First-principles data

DD-PBE0 on HSE06 geometries run on 4H-carborundum, V_C, 4H polytype, charge +1, spin 1/2, on the quasi-cubic site of C, about Cs symmetry, nucleus: Si with 3 C at 1.86 to 1.90 Å, 3.24 Å from the atom with the most spin, mean of 2 alike finished: net spin within the atom's Voronoi cell = 0.142 electrons
r2SCAN on HSE06 geometries run on c-elemental silicon, B_Si-C_i, charge 0, spin 1/2, about C2v symmetry, nucleus: Si with 1 C at 1.87 Å and 3 Si at 2.34 to 2.44 Å, 1.87 Å from the atom with the most spin, mean of 2 alike finished: net spin within the atom's Voronoi cell = 0.005 electrons